{"formula": "monoclinic Ga4Ag4Mg", "sg": "No. 12", "xc": "r2SCAN meta-GGA", "formation energy [eV per atom]": 0.01}
{"formula": "monoclinic InIrLa4", "sg": "No. 15", "xc": "r2SCAN meta-GGA", "nearest neighbours (La–Ir) [Å]": 2.88, "nearest neighbours (La–In) [Å]": 3.33}